DD-RSH-CAM predicts that Pd at the Al position (PdAl) in ordered In0.75Al0.25As (P-43m) (ordered alloy) has a nearest-neighbor Pd-As distance (charge state -2) of 2.46 Å and a displacement of Pd from the lattice site in charge state -2 of 0.02 Å.